DFT results

MgHf$_2$Ta$_2$C$_2$ (space group I4/mmm) by r2SCAN -> average volume per atom 15.6 A^3/atom
YGe$_3$N$_5$ (space group C2) by r2SCAN -> average volume per atom 13.2 A^3/atom
SrSc$_2$SiO$_6$ (space group P-1) by r2SCAN -> average volume per atom 13.9 A^3/atom
HfO(NO3)2 (space group I-4) by r²SCAN+rVV10 -> average volume per atom 13.9 A^3/atom
Na$_2$MgAs$_2$ (space group P4/mbm) by r²SCAN+rVV10 -> average volume per atom 22.1 A^3/atom
CuRuO$_5$ (space group P2/m) by r²SCAN+rVV10 -> average volume per atom 10.8 A^3/atom
Ba$_3$Zn$_3$Bi$_4$ (space group P6$_3$mc) by r2SCAN -> average volume per atom 35.2 A^3/atom
Sr$_2$TeO$_5$ (space group Pnnm) by r2SCAN -> average volume per atom 17.4 A^3/atom
Pt$_2$TiSiS$_6$ (space group Pm) by r²SCAN+rVV10 -> average volume per atom 21.0 A^3/atom
CsTe$_3$I (space group C2) by r2SCAN -> average volume per atom 43.5 A^3/atom
SnSi5 (space group I-4m2) by r2SCAN -> average volume per atom 21.4 A^3/atom
Ti$_6$IrCu (space group I4/mmm) by r2SCAN -> average volume per atom 15.9 A^3/atom
YScO$_2$(O$_2$) (space group P2$_1$/c) by r2SCAN -> average volume per atom 11.7 A^3/atom
Mg$_3$B$_6$C$_8$ (space group C222$_1$) by r2SCAN -> average volume per atom 9.4 A^3/atom
Zr$_9$C (space group P6$_3$/mmc) by r2SCAN -> average volume per atom 21.7 A^3/atom
RhZrTe4 (space group P-3m1) by r²SCAN+rVV10 -> average volume per atom 27.3 A^3/atom